{"formula": "monoclinic Ga2O3", "case": "pair made of substitutional sulfur on the oxygen site and an oxygen vacancy defect, O sites with 3 Ga ligands, mean bond length 1.91 Å, and 4 Ga ligands, mean bond length 2.01 Å, net spin moment 1 μB when the charge is +3 and 0 μB when it is +2", "xc": "DD-r²SCAN", "remark": "one charge is never the lowest (negative U); the same atoms are lower as another defect; the pair isn't bound at some charges", "mass-weighted lattice relaxation ΔQ between the +3 and +2 charge states [amu^½ Å]": 2.83, "maximum atomic displacement between charge states +3 and +2 [angstrom]": 0.32}
{"formula": "monoclinic O2Zr", "case": "substitutional zinc on the zirconium site, net spin moment: 0 μB for charge 0, 1 μB for charge -1", "xc": "HISS", "remark": "one charge is never the lowest (negative U)", "mass-weighted lattice relaxation ΔQ between the 0 and -1 charge states [amu^½ Å]": 4.49, "maximum atomic displacement between charge states 0 and -1 [angstrom]": 0.77}
{"formula": "α-GaN", "case": "pair made of substitutional indium on the gallium site and a gallium vacancy defect, net spin moment: 3 μB for charge 0, 2 μB for charge -1", "xc": "DD-r²SCAN", "remark": "the spin is unsure", "mass-weighted lattice relaxation ΔQ between the 0 and -1 charge states [amu^½ Å]": 1.92, "maximum atomic displacement between charge states 0 and -1 [angstrom]": 0.11}
{"formula": "bixbyite In2O3", "sg": "Ia-3", "case": "Re on In's site, on the In site with 6 O neighbours at a mean 2.19 Å, net spin 1 μB at charge +3 and 2 μB at charge +2", "xc": "DFT (r2SCAN)", "mass-weighted lattice relaxation ΔQ between the +3 and +2 charge states [amu^½ Å]": 2.03, "maximum atomic displacement between charge states +3 and +2 [angstrom]": 0.17}
{"formula": "C on Si's site near the interface of SiO2 on 4H-SiC(11-20)", "case": "0.6 Å into the amorphous SiO2 from interface 2, at a site bonded to 1 C + 3 O", "xc": "hybrid DFT (HSE06)", "remark": "one site in one model; this method missed its lab check; includes rebonding", "1D configuration coordinate offset ΔQ, charge states +2/0 [amu^½ Å]": 6.7}
{"formula": "alpha-Al2O3", "sg": "R-3c", "case": "substitutional arsenic on the aluminum site, spin magnetic moments of 1 and 0 μB in charge states -3 and -4, respectively, metastable in charge state -4", "xc": "DFT (r2SCAN)", "remark": "one charge is never the lowest (negative U); an unsure charge correction", "mass-weighted lattice relaxation ΔQ between the -3 and -4 charge states [amu^½ Å]": 3.03, "maximum atomic displacement between charge states -3 and -4 [angstrom]": 0.22}
{"formula": "4H-CSi", "case": "pair made of substitutional aluminum on the silicon site and a silicon vacancy defect, one Si(h) and one Si(k) site, total magnetic moment 1 μB in charge state 0 and 2 μB in charge state -1, metastable configuration for charge 0", "xc": "hybrid DFT (HSE06)", "remark": "the same atoms are lower as another defect; may be a broken-symmetry spin state; the spin is unsure; the pair isn't bound at some charges", "mass-weighted lattice relaxation ΔQ between the 0 and -1 charge states [amu^½ Å]": 0.92, "maximum atomic displacement between charge states 0 and -1 [angstrom]": 0.19}
{"formula": "GaInO4Zn", "sg": "P2/m", "case": "pair made of substitutional fluorine on the oxygen site and substitutional lithium on the zinc site, cation-ordered structure, O site coordinated by 3 In + 1 Zn (mean distance 2.12 Å), total magnetic moment 2 μB for q = +2 and 1 μB for q = +1", "xc": "DD-r²SCAN", "mass-weighted lattice relaxation ΔQ between the +2 and +1 charge states [amu^½ Å]": 2.93, "maximum atomic displacement between charge states +2 and +1 [angstrom]": 0.16}
{"formula": "HfO4Zr", "sg": "Pc", "case": "pair made of substitutional yttrium on the zirconium site and an oxygen vacancy defect, O site, 1 Hf + 2 Zr neighbours at a mean 2.11 Å, net moment 1 μB at charge -2 and 0 μB at charge -3", "xc": "hybrid DFT (HSE06)", "remark": "one charge is never the lowest (negative U); the pair isn't bound at some charges", "mass-weighted lattice relaxation ΔQ between the -2 and -3 charge states [amu^½ Å]": 3.86, "maximum atomic displacement between charge states -2 and -3 [angstrom]": 0.33}
{"formula": "MgO", "sg": "Fm-3m", "case": "Nb on Mg's site, net spin 0 μB at charge +3 and 1 μB at charge +2", "xc": "DFT (r2SCAN)", "mass-weighted lattice relaxation ΔQ between the +3 and +2 charge states [amu^½ Å]": 1.07, "maximum atomic displacement between charge states +3 and +2 [angstrom]": 0.10}
{"formula": "interstitial Si near the interface of HfO2/SiO2 on Si(001)", "case": "2.2 Å into the amorphous SiO2 from interface 2, the first interface of SiO2 with HfO2, bonded to 4 O at charge +2, bonded to 2 O at charge 0", "xc": "hybrid DFT (HSE06)", "remark": "one site in one model; a metastable level; includes a wider rearrangement of the stack; the defect moves or rebonds away from this site; its depth differs with its charge; this method missed its lab check; includes rebonding", "1D configuration coordinate offset ΔQ, charge states +1/0 [amu^½ Å]": 29.1}
{"formula": "bixbyite O3Sc2", "case": "scandium vacancy defect, Sc sublattice position coordinated by 6 O atoms, mean separation 2.12 Å, total spin magnetization 1 μB (charge state 0), 0 μB (charge state -1)", "xc": "DFT (r2SCAN)", "remark": "one charge is never the lowest (negative U)", "mass-weighted lattice relaxation ΔQ between the 0 and -1 charge states [amu^½ Å]": 2.10, "maximum atomic displacement between charge states 0 and -1 [angstrom]": 0.12}